Simulation summary

We ran DFT-LDA on a (010) film of Ga2PAs (about 14 Å thick ({11-20} on the underlying hexagonal axes), with N for the outermost As) and found that its ionization energy is 4.65 eV. We ran r2SCAN meta-GGA on a CdSnHg$_{2}$Se$_{4}$(110) slab [Pmn2$_{1}$, #31] (11.4 Å film) and found that its ionization energy is 5.11 eV. We ran HSE06@PBE on an ordered Si$_{0.5}$Ge$_{0.5}$(001) slab [C2/m, #12] (13.4 Å film, hydrogen-capped) (remark: doubtful: the cell's symmetry or starting geometry may have kept it from a lower structure) and found that its ionization energy is 4.95 eV. When a sheet of Ge2SeTe [Pmc21] (2 layers) is calculated with TASK (remark: doubtful: the cells may differ in a second way, such as a distortion that only some of them made, so their differences needn't come from the stated change), the ionization energy is 4.03 eV. We ran r2SCAN+rVV10 on a neutral Te vacancy (site 2 of 2) in a sheet of Mo5Se8Te2 (30-atom cell) (remark: doubtful) and found that its ionization energy is 5.31 eV. We ran DFT (PBEsol) on a (010) film of CuInS2 (about 8 Å thick (on the ordered crystal's own axes), with Se for the outermost S) and found that its ionization energy is 5.19 eV. When the (001) surface of GeTe [P4/m] (9.9 Å film) is calculated with DFT-LDA, the ionization energy is 5.16 eV. When a film with its surfaces parallel to the (010) planes of KCNS (about 13 Å thick, with O for the outermost S) is calculated with MS2, the ionization energy is 5.79 eV. We ran r2SCAN meta-GGA on a film with its surfaces parallel to the (10$\bar{1}$0) planes of RbVBr$_{3}$ (about 13 Å thick, with Cs for the outermost Rb) and found that its ionization energy is 3.12 eV. When a freestanding sheet of BiSb$_{3}$Se$_{4}$Te$_{2}$ is calculated with HSE06 hybrid DFT, the ionization energy is 5.99 eV. We ran HSE06 hybrid DFT on a Mg$_{2}$Zn$_{3}$Se$_{2}$Te$_{3}$(11$\bar{2}$0) slab [R3m, #160] (6.4 Å film) and found that its ionization energy is 5.95 eV. We ran DFT (PBEsol) on a Cs$_{2}$CuAuCl$_{2}$Br$_{4}$(100) slab [I4/mmm, #139] (11.2 Å film) and found that its ionization energy is 5.79 eV.